When monoclinic indium sulfide In4S5 (space group C2/m, #12) is calculated with r2SCAN meta-GGA, the average volume per atom is 24.3 Å^3/atom. We ran RPBE on the (0001) surface of Sc3Fe7B2 (space group R-3m) and found that its RPBE adsorption energy of N is -1.36 eV. We ran r2SCAN+rVV10 on monoclinic lead mercury iodide PbHg2I6 (space group C2/c, #15) and found that its theoretical energy gap is 2.00 eV. When In2GaN3 (space group Cmc21) is calculated with HSE06 hybrid DFT, the theoretical minimum direct band gap is 1.35 eV. We ran r2SCAN meta-GGA on a (110)-oriented surface of L12 Fe3Ni and found that its surface formation energy is 2.38 J m⁻². We ran r2SCAN meta-GGA on monoclinic dysprosium gallium silicide Dy2GaSi (space group P2_1/m, #11) (remark: 4f moments left out; the magnetic order is undecided) and found that its net magnetization is 0.12 μB/atom. When a (101)-oriented surface of tetragonal Ag8Ta3Nb4AsO24 (space group I4/mmm, #139) is calculated with r2SCAN meta-GGA, the surface formation energy is 0.74 J m⁻². When orthorhombic palladium gallium silicide Pd4GaSi (space group Pmc2_1, #26) is calculated with r2SCAN meta-GGA, the net magnetization is 0.00 μB/atom. We ran r2SCAN meta-GGA on a (010)-oriented surface of orthorhombic intermetallic YIrCd2 (space group Cmcm, #63) (remark: on (010), next to Cd, Ir and Y) and found that its kinetic barrier to dissociation of surface-bound N2 with the r2SCAN meta-GGA is 1.38 eV, its r2SCAN activation energy for N2 dissociation from the gas phase is 1.02 eV, its dissociative chemisorption energy of N2 with fragments on neighbouring sites at the r²SCAN level is 0.21 eV and its r2SCAN saddle-point energy for N2 dissociation is 1.023 eV. When orthorhombic cobalt tantalum telluride Co2TaTe2 (space group Pnma, #62) is calculated with r2SCAN+rVV10, the energy of exfoliation is 23.53 meV Å⁻². We ran PBE0 on cubic NaIn7Si4F24 (space group P-43m, #215) and found that its E_f is -2.71 eV atom⁻¹. We ran r2SCAN meta-GGA on Zr2Mo2C3 (space group R-3m) and found that its ρ_calc is 7.66 g cm⁻³, its energy above the convex hull of competing phases is 46 meV atom⁻¹, its cohesion energy is 7.08 eV atom⁻¹ and its DOS at the Fermi level is 0.40 per eV per atom.